[r2SCAN meta-GGA] KRuIr3As4 in Pma2, no. 28: modulus of elasticity in shear = 21 GPa, Young's modulus E = 53 GPa
[r2SCAN meta-GGA] Lu8Zr7N6 in P-31m, no. 162, V_N⁰, under nitrogen-rich conditions: E_form = 4.8 eV
[r2SCAN meta-GGA] HfNb2O6 in P42/mnm: mass per unit volume = 7.01 g/cm^3, signed distance to the hull of all other phases (positive above) = 79 meV per atom, atomisation energy per atom = 7.08 eV/atom
[r2SCAN meta-GGA] Sc2ZrGe5Te in Pmmn, no. 59: modulus of elasticity in shear = 41 GPa, Young's modulus E = 97 GPa
[r2SCAN meta-GGA] Ta9W12SnBi in P4mm, no. 99: area-averaged γ of the equilibrium crystal shape (ECS) = 0.67 J m-2, fractional area of the dominant set of symmetry-equivalent faces on the Wulff polyhedron = 84 %, equilibrium morphology flatness = 9.6, Wulff shape elongation = 1, Wulff shape sphericity Ψ = 0.45
[r2SCAN+U+rVV10] W3Sb2O12(0001) surface in R32, no. 155: ionization energy = 6.7 eV
[r2SCAN meta-GGA] LiRhPd3Zn3(10-11) surface in R-3m, no. 166 (remark: on the RhPdZn2 side of (10−11), next to Rh): r²SCAN barrier height Eb for dissociative chemisorption of gaseous CH4 = 0.56 eV, r2SCAN activation energy for dissociation of adsorbed CH4 = 0.71 eV, transition-state energy ETS for dissociative adsorption of CH4 (r²SCAN) = 0.56 eV
[HSE06 hybrid DFT] GaAlAs2 in Pna21, no. 33: total magnetic moment per atom = 0.0 Bohr magnetons per atom
[HSE06 hybrid DFT] SrAs2O6 in P63/mcm, no. 193: total magnetic moment per atom = 0.0 Bohr magnetons per atom
[r2SCAN meta-GGA] Yb2LuTaO6 in P21/c, no. 14: mass per unit volume = 10.38 g/cm^3, signed distance to the hull of all other phases (positive above) = 48 meV per atom, atomisation energy per atom = 6.79 eV/atom
[r2SCAN+rVV10] BaAg2SiS4 in I-42m, no. 121: mean atomic volume = 23 Å³ per atom
[r2SCAN+rVV10] DyScS3 in Pnma, no. 62: mean atomic volume = 21 Å³ per atom